MgZr3 (I4/mmm), +0.75% biaxial strain in the (001) plane
functional: LDA
⟨vF⟩: 2.464 10⁵ m/s

orthorhombic WTaC2 (#25)
functional: r²SCAN
average volume per atom: 11 Å^3/atom

tetragonal Cd2GeS4 (#121)
functional: MACE-MPA-0 (machine-learned potential)
elastic stiffness constant C44: 19.14 GPa
VRH Poisson's ratio: 0.322
polycrystalline longitudinal sound velocity: 3.455 km s⁻¹
transverse wave speed cT in a polycrystalline solid: 1.770 km s⁻¹
Debye temperature from elastic constants: 199.0 K

rhombohedral HfZrSnS6 (#146), under an applied pressure of 0.5 GPa
functional: HSE06+D3(BJ)
calculated lowest direct bandgap: 1.850 eV

tetragonal Cs2CaBr2I2 (#139)
functional: GGA-PBEsol
B0: 15 GPa

Mg3Pd2PtGa3 (P-62m)
functional: GGA-PBEsol
mean density of states in a window of roughly ±0.2 eV centred on EF: 0.403 states/eV per atom

Pb3MgSnTe5 (R3m)
functional: GGA-PBEsol
hole effective mass (harmonic mean over directions): 0.110 mₑ

CdSnO3 (R3c)
functional: LDA
remark: doubtful: it includes the strain energy of another functional's geometry
ΔHf: -1.7 eV per atom

Sn7Si (R3m)
functional: HSE
mean density of states in a window of roughly ±0.2 eV centred on EF: 0.031 states/eV per atom

Cs2MgPbCl6 (Fm-3m)
functional: r²SCAN
effective mass of electrons: 0.49 mₑ

Li2InGaSe4 (I-42m)
functional: SevenNet-l3i5 (machine-learned potential)
GH: 13.87 GPa
E_VRH: 36.46 GPa
elastic stiffness constant C11: 45.01 GPa
elastic stiffness constant C12: 31.92 GPa
elastic stiffness constant C13: 23.76 GPa
elastic stiffness constant C33: 45.86 GPa

BeMgZn2S4 (P-42m), -1.5% biaxial strain in the (100) plane, other dimensions held
functional: DD-r²SCANH
calculated energy gap: 5.0 eV

trigonal Sr3SSe2 (#164), +0.5% axial strain in the [1-100] direction
functional: GGA-PBEsol
calculated lowest direct bandgap: 2.606 eV

orthorhombic ZrCu2 (#63)
functional: LDA
mean density of states in a window of roughly ±0.2 eV centred on EF: 0.973 states/eV per atom

hexagonal HfAgSi (#187)
functional: mBEEF
mean density of states in a window of roughly ±0.2 eV centred on EF: 0.469 states/eV per atom
⟨vF⟩: 3.155 10⁵ m/s

Ru3CuAl4 (P4/mmm)
functional: LDA (VWN)
mean density of states in a window of roughly ±0.2 eV centred on EF: 0.355 states/eV per atom

tetragonal Ru2GeSn (#123)
functional: GGA-PBEsol
average volume per atom: 15 Å^3/atom

monoclinic SnGe (#8)
functional: r²SCAN
unit cell dimension a: 7.521 Å
cell length b: 12.95 Å
unit-cell edge length c: 4.332 Å
ρ: 5.527 g/cm^3
average distance from each atom to its closest neighbor: 2.562 Å
average distance from Ge to its 4 nearest neighbors: 2.594 Å

TaIrGe (F-43m)
functional: GGA-PBEsol
effective mass of electrons: 0.26 mₑ

tetragonal ZrTiC2 (#123)
functional: GGA-PBEsol
ρλ perpendicular to the c-axis: 27.24 10⁻¹⁶ Ω m²
out-of-plane (c-axis) ρλ product: 24.77 10⁻¹⁶ Ω m²

tetragonal Ta2WMo (#99)
functional: r²SCAN
mean density of states in a window of roughly ±0.2 eV centred on EF: 0.589 states/eV per atom
⟨vF⟩: 7.210 10⁵ m/s
isotropically averaged Drude plasma energy: 7.344 eV
ħω_p,ab: 7.537 eV
c-axis unscreened plasma energy: 6.942 eV
directionally averaged resistivity–mean free path product: 7.452 10⁻¹⁶ Ω m²

Mg3Cu3S4Te2 (P3m1)
functional: HSE
calculated energy gap: 0.0 eV

trigonal MgTlO6I (#149), under an applied pressure of 12 GPa
functional: LDA
wavenumber of the lowest-lying optical phonon at the Brillouin zone centre (negative if imaginary): 70.07 cm⁻¹

Na2Cu2ZrSe4 (C2/m)
functional: GGA-PBEsol
remark: without LO-TO splitting
highest optical phonon frequency at Γ: 229 cm⁻¹